crystal  space group  system  measured  functional  remark  result
monoclinic Ba3Ag3AuIn2  Cm  -  -  PET-MAD-S 1.6 (machine-learned potential)  -  formation energy per atom -0.48 eV per atom
W2RuSe4  P-1  -  -  HSE  -  computed Eg (direct) 1.111 eV
tetragonal Nb5S2  I4/mmm  neutral niobium monovacancy (4-fold site), 35-atom simulation cell, Nb-rich chemical potentials  -  HSE  doubtful: it includes the strain energy of another functional's geometry  defect formation enthalpy ΔHf 1.50 eV
ZrI2  -  chlorine-for-iodine substitution (site 1 of 2) in a sheet, 1/24 substitution  -  WC  doubtful  conduction band minimum below the vacuum level 3.48 eV
tetragonal HfTi3C2N2  P4mm  (110) surface plane, thickness t = 8.7 Å  -  HSE  -  computed E_gap 0.00 eV
Rh2Al5  P63/mmc  Ag substituting for Rh (9-fold site), 1 in 8  -  r²SCAN  -  electronic density of states near the Fermi level (within about 0.4 eV) 0.237 states/eV per atom
tetragonal Ag3Cu2  I4/mmm  (110) surface plane, thickness t = 7.9 Å  -  GGA-PBEsol  -  specific surface energy 1.28 J m⁻²
rhombohedral In4Al3PAs6  R3m  titanium-for-indium substitution (site 1 of 4), 1/12 substitution  -  HSE  doubtful  computed largest spacing between adjacent energy levels near the Fermi level 1.280 eV
orthorhombic Sc5In2Al  Fmmm  silicon-for-aluminum substitution, 1/4 substitution  -  GGA-PBEsol  doubtful: it relaxed to a cell whose proportions differ from the given one's by over 8%  substitution energy E_sub -0.45 eV
tetragonal UFe2Si2  I4/mmm  (100) surface plane, thickness t = 7.8 Å  -  SOGGA  doubtful  net magnetic moment μ 0.06 μ_B/atom
MgTe  P42/mnm  -  MgTe (phase not stated): formation enthalpy = -50 kcal/mol (298 K)  r²SCAN  -  formation energy per atom -1.03 eV per atom
rhombohedral VMoMnFeAl  R3m  (11-20) surface plane, thickness t = 6.1 Å  -  HSE  doubtful: it includes the strain energy of another functional's geometry  specific surface energy 3.01 J m⁻²
monoclinic FePtNi  C2  (001) surface plane, thickness t = 10.6 Å  -  r²SCAN  -  workfunction 5.07 eV
rhombohedral V7Fe6  R-3m  -  -  GGA-PBEsol  -  lattice parameter along the a axis 4.659 Å; unit-cell edge length c 24.27 Å; D_calc 7.552 g/cm3; average nearest-neighbor distance 2.357 Å; shortest nearest-neighbor distance 2.288 Å
tetragonal MgPd7Te2  I4/mmm  neutral palladium self-interstitial, supercell size: 30 atoms  -  r²SCAN  -  greatest distance moved by any host atom 0.202 Å
orthorhombic Nb3CN2  Cmc21  -  -  vdW-DF3-opt1  -  electronic density of states near the Fermi level (within about 0.4 eV) 0.353 states/eV per atom
Ti2Ag3  P4/nmm  (100) surface, 8.3 Å film  -  GGA-PBEsol  doubtful  computed E_gap 0.00 eV
tetragonal LaFeGe3  I4mm  (100) surface plane, thickness t = 6.5 Å  -  AM05  -  workfunction 3.72 eV
monoclinic PtPd3Ni4  C2/m  zinc-for-palladium substitution (next to 8 Ni and 4 Pd), 1/12 substitution  -  BEEF-vdW  -  electronic density of states near the Fermi level (within about 0.4 eV) 1.422 states/eV per atom; total spin moment per cell 15.14 Bohr magnetons; largest local magnetic moment (spin contribution) 0.749 Bohr magnetons
Mn2Rh3Ge  P-3m1  -  -  GGA-PBEsol  -  bulk modulus K 218 GPa
Cs2PdH2  Pnnm  (001) surface, 10.8 Å film  -  HSE  -  conduction band minimum below the vacuum level 0.92 eV
hexagonal Hf3Zr7Ga3Sb3  P-62m  neutral gallium on the hafnium site, supercell size: 32 atoms  -  SG4  -  electronic density of states near the Fermi level (within about 0.4 eV) 0.666 states/eV per atom
monoclinic Sn3O4  P21/c  -  -  rev-vdW-DF2  -  cell volume per atom 16.8 A^3/atom
tetragonal Ba4Nb3O10  I4/mmm  neutral oxygen monovacancy (site 2 of 4), 34-atom cell, chemical potentials of the pure elements  -  r²SCAN  -  defect formation enthalpy ΔHf 6.81 eV